Simulation summary

formula, symmetry, case, functional, remark, result
tetragonal lanthanum yttrium aluminum oxide (LaYAl2O6), I-42m, -, optB86b-vdW, -, calculated smallest valence-to-conduction band gap at the same k-point 3.695 eV
Co4HfZrSi4, Cmmm, +1.8% shear strain between [010] and [100], revTPSS, -, calculated bandgap energy 0.00 eV
ZrGeSiO6, P2, -, hybrid DFT (HSE06), -, calculated smallest valence-to-conduction band gap at the same k-point 6.432 eV
monoclinic Ge2SeSO6, Pm, -, DFT (r2SCAN), doubtful: it includes the strain energy of another functional's geometry, ΔH_f -1.03 eV atom⁻¹
rhombohedral sodium niobium bismuth oxide (Na2NbBiO6), R3, -, DFT (LDA), doubtful: it includes the strain energy of another functional's geometry, ΔH_f -2.06 eV atom⁻¹
orthorhombic ordered Hf0.25Zr0.75Se2, Amm2, -, DFT-PBE, -, average volume per atom 24.2 Å³/atom
orthorhombic cadmium magnesium oxide (Cd3Mg4O7), Imm2, -, DFT-PBEsol, -, ΔH_f -1.94 eV atom⁻¹
GeSe, -, 2D form, DFT-PBE, -, ionisation energy 4.28 eV